diamond (carbon), Sn(C)-C(i) pair, defect charge +1, Cs point symmetry by RPBE at r²SCAN's lattice (remark: the defect has a further local mode, which wasn't calculated) → average C–C bond length over 2 bonds to the defect C 1.331 Å